{"compound": "Ti on the Si sublattice at the (113) twin in C54 TiSi2", "system": "1.4 solute atoms per nm², with a the shortest axis and c the longest", "method": "r2SCAN meta-GGA", "remark": "not checked against measurements", "segregation energy relative to the equivalent site in bulk TiSi2 (negative if bound), most stable site [eV]": -1.84}
{"compound": "monoclinic HfO2", "space_group": "P21/c", "system": "Au on Hf's site, charge +2, spin 1/2, about C1 symmetry, nucleus: O with 3 Hf at 2.06 to 2.11 Å, 2.59 Å from the atom with the most spin", "method": "HSE06 hybrid DFT", "p-orbital spin population in the atom's PAW sphere [electrons]": 0.085}
{"compound": "RhSi", "space_group": "P213, No. 198", "system": "interstitial Si (Si_i)", "method": "PBEsol + defect scattering theory", "remark": "not checked against measurements; only the initial slope, as a whole at.% may add far less; may not be converged with the cell's size; a host atom left its site as it relaxed", "dρ_0/dc (c → 0) [μΩ cm per at.%]": 664}
{"compound": "wurtzite Al0.67Sc0.33N co-doped with Zn (8.33% of cation sites) and Si (8.33% of cation sites)", "system": "stress-free, one quasi-random Al24Sc16Si4Zn4N48 cell", "method": "GGA-PBEsol", "remark": "the same calculation in r2SCAN+rVV10 missed its lab check", "kt2 (electromechanical coupling) [%]": 22.9}
{"compound": "bare Ru(0001)", "system": "surface Ru atom (bonded to H and 9 Ru, and to Al of the adsorbate; 0.1 Å above the adsorbate-free surface's top heavy atom) beside intact adsorbed AlHMe2, coverage 0.99 per nm²", "method": "PBEsol ΔSCF on r2SCAN+rVV10 geometries", "remark": "its lab check passed, but had no case like this; at best metastable, as a reacted form is lower", "ruthenium 3d5/2 electron binding energy below the Fermi level after calibration against a single experimental peak [eV]": 279.74, "ΔBE(Ru 3d5/2) vs. the substrate peak [eV]": -0.26}
{"compound": "gas-phase Mo-atom loss from the Mo(NH3)⁺ cation to form NH3⁺", "method": "ωB97M-V//ωB97X-D3(BJ)", "remark": "not checked against measurements", "D(0 K) [eV]": 5.06}
{"compound": "Te-doped antipolar orthorhombic Pbca ZrO2 with 12.5% of the cation sites occupied by Te", "system": "stress-free, one quasi-random Zr28Te4O64 cell", "method": "r2SCAN+rVV10", "cell volume normalized per cation site [Å3]": 34.40}
{"compound": "gaseous [MoBr5]2", "method": "PBE0-D3(BJ)", "remark": "a ground state's spin is unsure", "permanent electric dipole moment [D]": 0.00, "HOMO eigenvalue [eV]": -7.57, "theoretical E_gap (HOMO-LUMO) [eV]": 2.24, "zero-point vibrational correction [kJ/mol]": 25.5, "S°_298 [J/(mol K)]": 698, "ω of the strongest IR band (harmonic) [cm-1]": 272}